Q: What does RPBE//rev-vdW-DF2 give for HF adsorbed on Co/Si-terminated CoSi(100) (remark: the same calculation in rev-vdW-DF2 missed its lab check)?
A: The energy of adsorption (negative = exothermic) is -0.03 eV.

Task: estimate the optB88-vdW//rev-vdW-DF2 result for NO/NiSi<sub>2</sub>(111) (Si-terminated) (remark: the same calculation in rev-vdW-DF2 missed its lab check; the surface itself rearranges).
Answer: energy of adsorption (negative = exothermic) -1.77 eV and formation energy relative to NH<sub>3</sub>(g), H<sub>2</sub>O(g) and H<sub>2</sub>(g) 2.33 eV

Q: What does vdW-DF2 give for HfF<sub>4</sub> on an otherwise clean Ru(0001) surface (intact molecule, surface coverage 0.99 nm^-2) (remark: the same calculation in r2SCAN+rVV10 missed its lab check)?
A: The adsorption energy, defined as E(adsorbate/surface) − E(surface) − E(free adsorbate) is -0.62 eV.

Q: What does rev-vdW-DF2//r2SCAN+rVV10 give for SiMe3(NHSiMe3) adsorbed on dried amorphous SiO2, with strained, exposed Si and 1.4 free OH per nm² (intact molecule, surface coverage 0.69 nm^-2) (remark: the same calculation in r2SCAN+rVV10 missed its lab check; one small patch, and a learned potential made the glass; the surface is metastable, as it has a lower form)?
A: The adsorption energy, defined as E(adsorbate/surface) − E(surface) − E(free adsorbate) is -1.61 eV.

Task: estimate the r2SCAN+rVV10 in VASP result for (3-dimethylaminopropyl)dimethylindium adsorbed on bare Cu(111) (intact molecule, surface coverage 1.14 nm^-2) (remark: this method missed its lab check; partly dissociated, with a bond stretched by over 18%; at best metastable, as a reacted form is lower in r2SCAN+rVV10).
Answer: adsorption energy, defined as E(adsorbate/surface) − E(surface) − E(free adsorbate) -1.41 eV

Q: What does ωB97M-V//r2SCAN+rVV10 give for atomic F adsorbed on bare anatase TiO2(001) (coverage 0.78 per nm²) (remark: not checked against measurements; the real surface's reconstruction is left out; a bond of the surface opens)?
A: The adsorption energy, defined as E(adsorbate/surface) − E(surface) − E(free adsorbate) is -2.91 eV and the binding energy relative to ½ F<sub>2</sub> (negative = more stable than ½ F<sub>2</sub>) is -2.09 eV.

Q: What does RPA+rSE@PBEsol//r2SCAN+rVV10 give for AlMe2Cl adsorbed on β-Si3N4(0001) with 6.0 F and 6.0 NH per nm² (intact molecule, surface coverage 0.67 nm^-2) (remark: not checked against measurements; counts from the monomer, though the vapour can be largely dimers)?
A: The adsorption energy, defined as E(adsorbate/surface) − E(surface) − E(free adsorbate) is -0.82 eV.

Q: What does ωB97M-V//r2SCAN+rVV10 give for SiH3(NMe2) adsorbed on 4H-SiC(0001), with one OH on each top Si atom (intact molecule, surface coverage 1.02 nm^-2) (remark: not checked against measurements; an idealized termination)?
A: The adsorption energy, defined as E(adsorbate/surface) − E(surface) − E(free adsorbate) is -0.57 eV.

Task: estimate the RPBE-D3//r2SCAN+rVV10 result for phenol adsorbed on bare Si(100), with buckled dimers (p(2×2)) (intact molecule, surface coverage 0.85 nm^-2) (remark: the same calculation in r2SCAN+rVV10 missed its lab check).
Answer: adsorption energy, defined as E(adsorbate/surface) − E(surface) − E(free adsorbate) -1.17 eV

Q: What does optB88-vdW give for CH2F2 adsorbed on bare C54-TiSi2(001) (coverage 0.64 per nm², intact) (remark: not checked against measurements; the thin slab distorts; the surface is metastable, as it has a lower form)?
A: The adsorption energy, defined as E(adsorbate/surface) − E(surface) − E(free adsorbate) is -0.58 eV.

Task: estimate the RPA+rSE@PBEsol//r2SCAN+rVV10 result for the MoF<sub>6</sub> adsorption complex on OH-covered amorphous HfO<sub>2</sub>, with 6.7 OH groups/nm² (intact molecule, surface coverage 0.84 nm^-2) (remark: not checked against measurements; partly dissociated, with a bond stretched by over 18%; one small patch, and a learned potential made the glass; a bond of the surface opens).
Answer: adsorption energy, defined as E(adsorbate/surface) − E(surface) − E(free adsorbate) -1.78 eV

Task: estimate the RPBE-D3//r2SCAN+rVV10 result for 1,3-dimethylimidazol-2-ylidene adsorbed on amorphous Al2O3 with 7.2 OH per nm² (intact molecule, surface coverage 0.90 nm^-2) (remark: not checked against measurements; one small patch, and a learned potential made the glass; the surface is metastable, as it has a lower form).
Answer: adsorption energy, defined as E(adsorbate/surface) − E(surface) − E(free adsorbate) -1.90 eV

Q: What does rev-vdW-DF2//r2SCAN+rVV10 give for MeSO3H adsorbed on hydroxylated monoclinic ZrO2(-111), with 4.5 bridging OH per nm² (intact molecule, surface coverage 0.75 nm^-2) (remark: not checked against measurements; at best metastable, as a reacted form is lower in r2SCAN+rVV10; a bond of the surface opens)?
A: The adsorption energy, defined as E(adsorbate/surface) − E(surface) − E(free adsorbate) is -1.13 eV.

Q: What does RPA@PBEsol//r2SCAN+rVV10 give for SiCl4 adsorbed on amorphous InGaZnO4 with 6.9 OH per nm² (coverage 0.86 per nm², intact) (remark: not checked against measurements; one small patch, and a learned potential made the glass; the surface is metastable, as it has a lower form; at best metastable, as a reacted form is lower in r2SCAN+rVV10)?
A: The adsorption energy, defined as E(adsorbate/surface) − E(surface) − E(free adsorbate) is -0.76 eV.

Task: estimate the RPBE//rev-vdW-DF2 result for SiCl<sub>2</sub>/Ti<sub>5</sub>Si<sub>3</sub>(0001) with mixed Si/Ti termination (remark: the same calculation in rev-vdW-DF2 missed its lab check; the program warned about an electronic state; some starts fell apart, so it may be short-lived).
Answer: energy of adsorption (negative = exothermic) -2.58 eV and formation energy relative to HCl(g), SiH<sub>4</sub>(g) and H<sub>2</sub>(g) -2.66 eV

Task: estimate the r2SCAN+rVV10 result for HNMe2 adsorbed on bare GaN(10-10) (intact molecule, surface coverage 1.01 nm^-2) (remark: not checked against measurements).
Answer: adsorption energy, defined as E(adsorbate/surface) − E(surface) − E(free adsorbate) -2.02 eV